Computed values

Within HSE, hexagonal NaNbTe₂ (No. 187) is found to have a theoretical bandgap of 0.67 eV.
cubic GaCu<sub>3</sub> (Fm-3m) was studied in GGA-PBEsol, where its theoretical bandgap equals 0.00 eV.
Within vdW-DF-C09, cubic lithium hexahydridoplatinate(IV) (Fm-3m) (uniaxial [110] strain of -1%) is found to have a theoretical bandgap of 2.53 eV.
Within DSH, orthorhombic CaB<sub>2</sub>S<sub>4</sub> (Cccm) is found to have a theoretical bandgap of 3.83 eV.
Within HSE, ferroelectric lithium niobate (R3c) ([0001]–[11-20] shear strain: +6.75%) is found to have a theoretical bandgap of 5.04 eV. Measurements on unstrained LiNbO3 (R3c) find a band gap of 4.0 eV (approximate value).
cubic SnAg<sub>4</sub>Mg (F-43m) was studied in r²SCAN, where its theoretical bandgap equals 0.00 eV.
tetragonal Ni<sub>9</sub>PtFe<sub>2</sub> (P4/mmm) was studied in LDA, where its theoretical bandgap equals 0.00 eV.
orthorhombic GaZnNO (Pca2<sub>1</sub>) (uniaxial ε_[100] = +3%, ε<sub>⊥</sub> = 0) was studied in HSE, where its theoretical bandgap equals 2.48 eV.
tetragonal ZnZrMg (P4/nmm) ([100]–[001] shear strain: +1.5%) was studied in r²SCAN, where its theoretical bandgap equals 0.00 eV.
orthorhombic Na<sub>2</sub>SiSe<sub>3</sub> (Cmc2<sub>1</sub>) (+0.5% (001) biaxial strain) was studied in TASK, where its theoretical bandgap equals 3.69 eV.
C6H10O6 (C2) (at 2 GPa) was studied in ωB97X, where its theoretical bandgap equals 11.46 eV.
Within LDA, orthorhombic CdAu<sub>2</sub>SiSe<sub>4</sub> (Pmn2<sub>1</sub>) is found to have a theoretical bandgap of 0.75 eV.
scheelite-type SrMoO4 (I41/a) was studied in HSE, where its theoretical bandgap equals 5.23 eV.
Within DD-RSH-CAM, triclinic C<sub>10</sub>H<sub>11</sub>NTe (P-1) (at p = 1 GPa) is found to have a theoretical bandgap of 4.83 eV.
orthorhombic RuOCl<sub>2</sub> (Immm) (at p = 6 GPa) was studied in HSE06+D3(BJ), where its theoretical bandgap equals 0.00 eV.
Within TM, orthorhombic Rh<sub>2</sub>Ru<sub>2</sub>WNb (Imm2) is found to have a theoretical bandgap of 0.00 eV.
rhombohedral Bi<sub>2</sub>S<sub>2</sub>Se (R3m) was studied in rev-vdW-DF2, where its theoretical bandgap equals 0.44 eV.
tetragonal InRh<sub>2</sub>Fe (P4/mmm) (parallel spin configuration) was studied in r²SCAN, where its theoretical bandgap equals 0.00 eV.
monoclinic selenium (C2/c) was studied in LC-ωPBE, where its theoretical bandgap equals 5.87 eV. Measurements on Se (grey (trigonal), P3121) find a band gap of 1.8 eV.
Within optB88-vdW, rhombohedral Ge<sub>4</sub>SnSTe<sub>4</sub> (R-3m) (remark: doubtful: so small a gap may close between the k-points) is found to have a theoretical bandgap of 0.08 eV.
trigonal SnCdPbTe<sub>3</sub> (P3m1) was studied in HSE (remark: doubtful), where its theoretical bandgap equals 0.25 eV.
Within HSE12s, hexagonal TaTi<sub>5</sub> (P-62m) (uniaxial [0001] strain of +1.2%) is found to have a theoretical bandgap of 0.00 eV.
Within GGA-PBEsol, LaPdAuSn2 (P4/nmm) (+1.5% uniaxial strain along [110], other dimensions held) is found to have a theoretical bandgap of 0.00 eV.
BaGdS2 (R-3m) (-2.4% biaxial strain in the (0001) plane) was studied in LDA, where its theoretical bandgap equals 0.00 eV.